DFT results

compound  case  method  remark  result
amorphous SiO2 with 4.1 Si-CH3 groups/nm²  bis(cyclopentadienyl)ruthenium adsorbed, 1.45 nm² surface unit cell  HSE06-D3(BJ)//r²SCAN+rVV10  not checked against measurements; one patch of a glass that a learned potential made; the slab may have a lower form  molecular adsorption energy (negative if bound) -0.62 eV
pristine TiN(100)  reaction C2F3O2* → C2F3O* + O* at a full inhibitor layer of CF3COOH (bound by CF3COOH → C2O2F3* + ½ H2; 5.6 per nm²), 1.78 nm² surface unit cell  r²SCAN+rVV10  -  Bader net atomic charge of the reacting Ti at the saddle point 1.95 e; Bader net atomic charge of the reacting C at the saddle point 0.72 e; Bader net atomic charge of the reacting O at the saddle point -0.88 e
a-HfO2 with an OH site density of 6.7 sites/nm²  reaction O-[C3H9Si]* + InCp → O-In* + [C3H9Si]C5H5 (InCp = (cyclopentadienyl)indium) at a full inhibitor layer of (dimethylamino)trimethylsilane (bound by SiMe3(NMe2) + H* → SiC3H9* + C2H7N; 2.5 per nm²), 1.19 nm² periodic slab, gas held at 10 Pa  transition-state theory on ωB97M-V//r²SCAN+rVV10  not checked against measurements; a higher saddle may lie on the way; from a constrained structure, not a true saddle; one patch of a glass that a learned potential made; with estimated vibrations  log k (base 10, k in s⁻¹) for the surface reaction from the adsorbed state at 250 °C -12.7
clean Ru(0001) surface  (cyclopentadienyl)tris(dimethylamido)hafnium adsorbed on a full inhibitor layer of 1-octanethiol (bound by OctSH → C8H17S* + ½ H2; 5.7 per nm²), less one molecule per cell,, 1.57 nm² surface unit cell  transition-state theory on optB88-vdW//r²SCAN+rVV10  not checked against measurements; the reference layer relaxed to a lower form; with estimated vibrations  log10 of the first-order rate constant for molecular desorption in s⁻¹ at 150 °C 10.8; log10 of the first-order rate constant for molecular desorption in s⁻¹ at 250 °C 12.4
clean Cu(100) surface  tetrakis(dimethylamido)hafnium adsorbed on a full inhibitor layer of butanethiol (bound by BuSH → C4H9S* + ½ H2; 5.9 per nm²), less one molecule per cell,, 1.01 nm² surface unit cell  r²SCAN+rVV10  not checked against measurements; the reference layer relaxed to a lower form  molecular adsorption energy (negative if bound) -0.68 eV
bare W(110)  reaction MoCl5 → MoCl4* + Cl* at a full inhibitor layer of pinacolborane (bound by HBpin → BC6H12O2* + ½ H2; 2.7 per nm²), less one molecule per cell,, 1.48 nm² cell, gas at 10 Pa  transition-state theory on r²SCAN+rVV10  not checked against measurements; from a constrained structure, not a true saddle; other bonds change too; with estimated vibrations  base-10 logarithm of the reverse rate coefficient in s⁻¹ at 400 °C 0.4